Simulation summary

hybrid DFT (HSE06) predicts that ordered In0.5Al0.5N (I-42d, tetragonal) (-1.5% uniaxial strain along [001], other dimensions held) has a calculated smallest direct gap of 2.601 eV. Experimentally, In0.5Al0.5N (alloy, wurtzite, P63mc) has an optical gap of 2.56 eV (film, sputtered on sapphire, degenerate n-type 10^20-10^21 cm-3, Burstein-Moss shifted).
DFT-PBEsol predicts that Ni2CaSi (Pmmn, orthorhombic) has a density of states within about 0.2 eV of the Fermi level of 0.449 states/eV per atom, a shear modulus (Hill average) of 35.44 GPa, a Young's modulus (Hill average) of 92.57 GPa, a Poisson's ratio (Hill average) of 0.306, a longitudinal speed of sound in a polycrystal of 5.216 km/s and a transverse speed of sound in a polycrystal of 2.757 km/s.
B3LYP gives MoN2 (P63/mmc) (at 20 GPa) a calculated smallest direct gap of 2.258 eV.
DFT-PBEsol predicts that CuPt2Co (C2/m, monoclinic) has a density of states within about 0.4 eV of the Fermi level of 0.891 states/eV per atom, a spin polarisation near the Fermi level of -53.04 % and a largest spin moment on one atom of 1.891 μB.
r2SCANh gives In2Zn2MgO6 (R3m, rhombohedral) a calculated smallest direct gap of 1.959 eV.
hybrid DFT (HSE06) gives Si5C3 (R3m, rhombohedral) a volume of 12.3 Å³/atom.
PET-OMat-S (machine-learned potential) predicts that Ir6WNb (P-6m2, hexagonal) has an elastic constant C44 of 153.8 GPa, a Poisson's ratio (Hill average) of 0.256, a longitudinal speed of sound in a polycrystal of 5.289 km/s, a transverse speed of sound in a polycrystal of 3.030 km/s and an elastic Debye temperature of 407.0 K.
hybrid DFT (HSE06) gives GeSn4C (Cm, monoclinic) (at 1.5 GPa) a calculated band gap of 0.00 eV.
MACE-MPA-0 (machine-learned potential) predicts that CuCsCl2 (P4/nmm, tetragonal) has a volume of 28.7 Å³/atom.
DFT (r2SCAN) gives AlGaNP (P3m1, trigonal) (at 1.5 GPa) a volume of 15.3 Å³/atom.
RPA@r2SCAN gives ordered Mo0.25W0.75 (P4/mmm, tetragonal) a formation energy of 0.01 eV/atom.
DFT (r2SCAN) gives GaZn2Eu2Ca (I4mm, tetragonal) a density of states within about 0.4 eV of the Fermi level of 1.674 states/eV per atom, a spin polarisation near the Fermi level of 65.38 %, a largest spin moment on one atom of 6.925 μB and an energy of mixing from Ca3Zn2Ga and Eu3Zn2Ga in the P4/mmm structure of -5.271 meV/atom.
DFT (LDA) gives AlB4P5 (R3m, rhombohedral) a calculated band gap of 0.00 eV.
DFT-PBEsol gives Mg2RbCsAs2 (P4mm, tetragonal) a mean electron effective mass of 0.14 m_e.
hybrid DFT (HSE06) gives VTa2C3 (P4/nmm, tetragonal) a formation energy of -0.63 eV/atom.
DFT-PBEsol gives PbSeS (Ima2) a formation energy of -0.32 eV/atom.
DFT-PBEsol predicts that Sc2MgSe4 (R3m) has a formation energy of -1.41 eV/atom.
DFT-PBEsol gives Zn4SSe2Te (Pmm2) (+3.6% shear strain between [100] and [010]) a lowest optical phonon at the zone centre (negative if imaginary) of 49.61 cm⁻¹.
DFT (LDA) gives Al2Ga2BN5 (R3m, rhombohedral) a formation energy of -1.13 eV/atom.
DFT-PBEsol gives PdLiRbF6 (P312, trigonal) a lowest optical phonon at the zone centre (negative if imaginary) of 62.40 cm⁻¹, a mean electronic relative permittivity of 2.311, a long-wavelength refractive index (mean over directions) of 1.520 and a birefringence (extraordinary less ordinary index) of -0.058.
WC predicts that InLaS2 (R-3m, rhombohedral) has a hole mass (harmonic mean over directions) of 0.358 m_e, a shear modulus (Hill average) of 22.98 GPa, a Young's modulus (Hill average) of 59.29 GPa, an elastic constant C11 of 78.01 GPa and an elastic constant C12 of 26.59 GPa.
DFT (r2SCAN) predicts that Ni2PdRu (P4/mmm, tetragonal) (remark: doubtful: a missing or small moment may come from starting with too little spin, or none) has a volume of 12.4 Å³/atom.
N12 gives Bi2CaSrO6 (R3, rhombohedral) a mean electron effective mass of 2.23 m_e.
DFT-PBEsol predicts that CuSr2O2I (R-3m, rhombohedral) has a long-wavelength refractive index (mean over directions) of 2.054 and a birefringence (extraordinary less ordinary index) of -0.055.